Calculated properties

CuInP2S6-type CuBiP2Se6 monolayer, paraelectric phase, on the ferroelectric lattice by r2SCAN+rVV10 (remark: not checked against measurements) -> E_rel (reference: polar phase) 108.17 meV per 10-atom cell